First-principles data

Sn<sub>3</sub>S<sub>4</sub>Se<sub>2</sub> [Cm]; PET-OMAD-S+D3(BJ) (machine-learned potential); compression modulus: 43 GPa
PdSr<sub>2</sub> [Fm-3m]; PBEsol; compression modulus: 30 GPa
AuLaS<sub>2</sub> [Pnnm]; PBEsol; compression modulus: 53 GPa
ordered Mg<sub>0.5</sub>Zn<sub>0.5</sub>Ag [Fm-3m]; LDA; compression modulus: 105 GPa
Ba2AuO2I [R-3m]; PET-OMAD-S (machine-learned potential); compression modulus: 39 GPa
In<sub>3</sub>CuSb<sub>2</sub>Te<sub>2</sub> [P-4m2]; PBEsol; compression modulus: 46 GPa
ordered InSiTe<sub>0.5</sub>S<sub>2.5</sub> [Cm]; SevenNet-l3i5+D3(BJ) (machine-learned potential); compression modulus: 32 GPa
PdAl2 [Fm-3m]; r2SCAN; compression modulus: 121 GPa
AlCsSi [P6<sub>3</sub>/mmc]; PET-OMat-S+D3(BJ) (machine-learned potential); compression modulus: 32 GPa
SnHf2SiO8 [Cmmm]; r2SCAN; compression modulus: 242 GPa
Hg<sub>2</sub>CuBSe<sub>2</sub>S<sub>2</sub> [Pmn2<sub>1</sub>]; SevenNet-l3i5 (machine-learned potential); compression modulus: 60 GPa
ordered Mg<sub>0.5</sub>Cd<sub>0.5</sub>S<sub>0.25</sub>Te<sub>0.75</sub> [Pmm2]; PBEsol; compression modulus: 42 GPa